Simulation summary

WS2 (tungsten disulfide), S primary knock-on atom (PKA), 2H polytype, coordinated by 3 W, 150-atom supercell, T = 0 K, r2SCAN+rVV10 lattice parameters, recoil direction about 3° from [10-10] and 65° from the direction to a bonded neighbor, impact parameter 1.4 Å with the W atom 3.7 Å ahead, single trajectory at a recoil energy of 24.8 eV / r2SCAN (remark: not checked against measurements) / stored energy of the relaxed damage: 6.57 eV
Sb2Te3 (antimony telluride), Te primary knock-on atom (PKA), tetradymite structure, 6 bonded Sb neighbours, 140-atom simulation cell, 0 K, lattice from r2SCAN+rVV10, PKA velocity along [0.07 -1 0.93 0.13], misaligned 47° from the nearest bond direction, straight-line closest approach 1.9 Å to the Te atom 4.0 Å downstream, single MD trajectory after a 13.1 eV recoil / HSE06 on r²SCAN geometries (remark: not checked against measurements) / stored energy of the relaxed damage: 3.74 eV
GaSb (gallium antimonide) (space group F-43m), Sb primary knock-on atom (PKA), PKA coordinated by 4 Ga, 144-atom supercell, 0 K, recoil direction [1 0.08 0.09], 55° from the direction to a bonded neighbor, impact parameter 1.6 Å with the Ga atom 4.8 Å ahead, single trajectory, PKA energy 13.1 eV / PBEsol on r²SCAN geometries (remark: not checked against measurements; the atoms were still rearranging at a trajectory's end) / stored energy of the relaxed damage: 1.22 eV